{"compound": "Os4FeGa5", "space_group": "P4/mmm", "system": "+1.6% biaxial strain in the (110) plane, other dimensions held", "method": "PBEsol+DMFT", "computed E_gap [eV]": 0.00}
{"compound": "alpha-Cl6W", "system": "pressurized to 6 GPa", "method": "rev-vdW-DF2", "computed E_gap [eV]": 1.15}
{"compound": "triclinic As3Be2GePSn", "space_group": "P1, no. 1", "system": "pressurized to 1.5 GPa", "method": "DFT-PBEsol", "computed E_gap [eV]": 0.54}
{"compound": "AlPd3", "space_group": "Pm-3m", "method": "LAK", "computed E_gap [eV]": 0.00}
{"compound": "orthorhombic Al6Co2IrRh2Ru", "space_group": "Pmm2, no. 25", "system": "ordered Pmm2 structure with 50% unlike-atom pairs", "method": "HSEsol", "computed E_gap [eV]": 0.00}
{"compound": "Re2MoSe4Te2", "space_group": "P3m1", "method": "rVV10", "computed E_gap [eV]": 0.00}
{"compound": "monoclinic CdPb4Se3Te2", "space_group": "Cm, no. 8", "method": "HISS", "computed E_gap [eV]": 1.09}
{"compound": "tetragonal AgIn3P2Se2", "space_group": "P-4m2, no. 115", "method": "hybrid DFT (HSE06)", "computed E_gap [eV]": 0.93}
{"compound": "PAt3", "space_group": "R-3", "system": "+1.5% biaxial strain in the (0001) plane", "method": "TASK", "computed E_gap [eV]": 1.86}
{"compound": "cubic FeGeMnRh", "space_group": "F-43m, no. 216", "system": "under biaxial strain of -1.6% in the (111) plane", "method": "HISS", "computed E_gap [eV]": 0.00}
{"compound": "HfTa", "space_group": "Pm-3m", "system": "-2.25% biaxial strain in the (001) plane", "method": "hybrid DFT (HSE06)", "computed E_gap [eV]": 0.00}
{"compound": "C2H6Br2SSe", "space_group": "P21/c", "system": "at 0.5 GPa", "method": "DD-r²SCANH", "computed E_gap [eV]": 4.18}